When polar o-HfO2 with 3.12% of the cations replaced by Ba and 1.56% of the O sites left vacant as compensation (+2% biaxial strain relative to the polar phase's (001) plane, lowest-energy orientation for this phase, one Hf31BaO63 SQS cell) is calculated with r2SCAN+rVV10, the mean Bader charge of Ba is 1.53 e, the mean Bader charge of Hf is 2.73 e and the mean Bader charge of O is -1.37 e.